Computed values

1. BiLiRbCs (P2_1/m): SevenNet-l3i5+D3(BJ) (machine-learned potential) (remark: doubtful: it relaxed to a cell whose proportions differ from the given one's by over 8%) formation energy -0.4 eV atom⁻¹
2. Al4HgAs4Se (R3m): r2SCAN meta-GGA volume 24 Å^3/atom
3. Cs2ZrBr5I (I4mm), -0.8% biaxial strain in the (100) plane: rev-vdW-DF2 energy relative to the unstrained structure 0.418 meV atom⁻¹, mean in-plane stress σ_∥ (positive = tensile) -0.228 GPa
4. ZnPd5Nb (P4/mmm): TPSS volume 16 Å^3/atom
5. LN-type zinc metatitanate: BEEF-vdW formation energy -2.4 eV atom⁻¹; vs experiment: ZnTiO3 (R-3): formation enthalpy -309.1 kcal/mol (298 K)
6. BaNa4P2 (R-3m): GGA-PBEsol elastic modulus C13 15.07 GPa, elastic modulus C33 48.41 GPa, elastic modulus C44 17.10 GPa, Poisson's ratio from the Hill-averaged bulk and shear moduli 0.244, longitudinal acoustic velocity (polycrystalline average) 4.507 km s⁻¹, S-wave velocity of the polycrystalline material 2.621 km s⁻¹
7. α′-InAg3 (Pm-3m), uniaxial strain ∥ [111]: +1%: WC (remark: doubtful: the k-mesh, or the interpolation on it, may be too coarse; without LO-TO splitting) highest optical phonon frequency at Γ 165 cm⁻¹
8. Al2YSc2N5 (R3m): SOGGA formation energy -1.6 eV atom⁻¹
9. AlInCuLiTe2S2 (P1): r2SCAN meta-GGA m_h* (harmonic average over directions) 0.492 m_e, frequency of the highest optical mode at Γ in the computed cell 415.3 cm⁻¹, mixing energy relative to LiCuInAlTe4 and LiCuInAlS4 in the I-4 structure 29.04 meV atom⁻¹
10. WZrBaO6 (P312): HSE06 hybrid DFT (remark: without LO-TO splitting) highest optical phonon frequency at Γ 809 cm⁻¹
11. ordered In0.5Al0.5P0.25As0.75 (Cm), lattice fixed to that of Ga2Al2PAs3: mTASK calculated E_g (direct) 2.139 eV
12. GaPtMo6 (Pm-3): GGA-PBEsol K_0 270 GPa
13. NiCuGe4 (R-3m): revTPSS (remark: doubtful: it includes the strain energy of another functional's geometry) formation energy -0.1 eV atom⁻¹
14. AgAuCaBa (Amm2): r2SCAN meta-GGA volume 30 Å^3/atom
15. PbSi4C3Ge2 (Cm): DFT-LDA mean density of states in a window of roughly ±0.2 eV centred on E_F 0.108 states/eV per atom
16. Ni2Al (Cmc21): DFT-LDA volume 11 Å^3/atom